Calculated properties

- α-cristobalite SiO2(101) with 4.9 single silanols per nm², N atom (in C9H24HfN3O3; bonded to 2 C and Hf; one of 3 alike) of the adsorbed product of the step O-Hf(NEtMe)3* + O3 → O-Hf(NEtMe)2(NMeCHMe-OOOH)* (earlier: Hf(NEtMe)4 binds at O-H and loses NEtMe as HNEtMe), coverage 0.61 per nm²: r2SCAN+rVV10 (remark: the product may have lower forms) bond length N-C 1.45 Å, bond length N-Hf 2.04 Å, height above the adsorbate-free surface's top heavy atom 2.4 Å
- BP in F-43m, undissociated screw dislocation, Burgers vector 1/2⟨110⟩, line along ⟨110⟩, core structure: shuffle set, in the middle of a six-membered ring, dipole array with cores 16 Å apart: r2SCAN (remark: not checked against measurements) shortest B-P bond (at the core) 1.86 Å, longest B-P bond (at the core) 2.22 Å